Simulation summary

ZrRhIrIn (space group F-43m)
functional: r2SCAN
average Bader charge of Zr: 1.76 e
average Bader charge of Rh: -0.85 e
average Bader charge of Ir: -1.48 e
average Bader charge of In: 0.57 e

AlPd$_{2}$Y$_{3}$ (space group P4/mmm, #123)
functional: r2SCAN
atomic volume: 22 Å³ per atom

HfRhZr (space group P4/mmm, #123)
functional: r2SCAN
ε′(633 nm): 4.4
imaginary part of the dielectric function at 633 nm: 26

Al$_{3}$Hf$_{2}$Ti (space group P6$_{3}$/mmc, #194)
functional: r2SCAN
hyperbolic bandwidth: 0.00 eV
average interband ε₂ between 800 and 2500 nm: 40

CrLiO$_{4}$V (space group Imma, #74)
functional: r2SCAN+U
atomic volume: 10 Å³ per atom

YSc2Zr (space group C2/m)
functional: r2SCAN
E$_{form}$: 0.1 eV atom⁻¹

InCl$_{3}$ (indium(III) chloride) (space group C2/m, #12)
functional: r2SCAN + spin-orbit coupling
spin-orbit-induced spin splitting in the valence band: 0.00 meV
valence-band spin-splitting coefficient α: 0.00 eV Å
spin-orbit-induced spin splitting in the conduction band: 0.00 meV
conduction band spin splitting parameter α$_{c}$: 0.00 eV Å

Cr$_{2}$NiS$_{4}$ (space group Fd-3m, #227)
functional: r2SCAN
S quadrupolar asymmetry parameter η$_{Q}$: 0.00
unsigned quadrupole coupling constant (QCC) of S: 4.01 MHz
max. NQR freq. (S): 2.01 MHz